DFT results

r²SCAN+rVV10 with HSE06 band edges run on GaInCu₂Te₂Se₂ [C2, #5], interstitial hydrogen atom finished: (−1/+1) CTL above the VBM = 0.60 eV, (−1/+1) CTL below the CBM = 0.37 eV
HSE run on GaAs, arsenic vacancy neighboring gallium on the arsenic site (remark: Ga_As–v_As can rearrange into a lower defect; v_As can rearrange into a lower defect) finished: Eb (Ga_As (q = +1) + V_As (q = +1) ⇌ (Ga_As-V_As) (q = +2), > 0 is attractive) = 0.57 eV, Eb (Ga_As (q = 0) + V_As (q = +1) ⇌ (Ga_As-V_As) (q = +1), > 0 is attractive) = 0.75 eV, Eb (Ga_As (q = -1) + V_As (q = +1) ⇌ (Ga_As-V_As) (q = 0), > 0 is attractive) = 0.73 eV, Eb (Ga_As (q = -2) + V_As (q = +1) ⇌ (Ga_As-V_As) (q = -1), > 0 is attractive) = 0.90 eV
r²SCAN run on GaSb, interstitial manganese diffusion, +1 charge state, unpaired electrons: 4 finished: 3D migration barrier = 0.19 eV
r²SCAN run on (101) CoFe₃ surface [Immm, #71], outermost layer Co, subsurface Fe finished: workfunction = 4.06 eV
r²SCAN run on Ni3Pd7 [C2/m], (010) surface, ending in Ni3Pd7 over Ni3Pd7 finished: outward displacement of the outermost Ni atoms relative to the slab centre = -0.14 Å, outward displacement of the outermost Pd atoms relative to the slab centre = 0.05 Å
r²SCAN with HSE06 band edges run on ZnO [P6₃mc, #186], substitutional fluorine on the oxygen site, lattice site 2a (0 0 0.13), growth environment most favourable for its incorporation finished: defect formation enthalpy with the Fermi energy at midgap = -0.78 eV
HSE run on α-Al₂O₃ [R3̄c, #167], substitutional chlorine on the oxygen site (remark: the host may rearrange around Cl_O(-1)) finished: (−1/+1) CTL above the VBM = 7.79 eV, (−1/+1) CTL below the CBM = 0.32 eV
r²SCAN+rVV10 with HSE06 band edges run on Sn₂CdCaSe₄ [P2/m, #10], substitutional fluorine on the selenium site, crystallographic site 2n, (x, y, z) = (0.25, 0.5, 0.24) finished: (0/+1) CTL above the VBM = 0.27 eV, (0/+1) CTL below the CBM = 0.00 eV
HSE run on AlN, substitutional magnesium on the aluminum site neighboring substitutional beryllium on the aluminum site (remark: shallow levels aren't counted) finished: highest charge state in which the defect is stable = 1 e, lowest charge at which the defect is stable = -2 e
r²SCAN run on TaW7 [Im-3m], neutral Ta vacancy, Ta-rich finished: defect formation energy = 4.83 eV
r²SCAN+rVV10 with HSE06 band edges run on Au3NbTe4 [P-43m], interstitial Te finished: unpaired electron count at charge +2 = 0.00, unpaired electron count at charge 0 = 0.00, unpaired electron count at charge -1 = 1
r²SCAN run on (001) Ga₄Ba surface [I4/mmm, #139], outermost layer half a plane of Ba, subsurface Ga finished: mean in-plane tensile surface stress = 1.2 N/m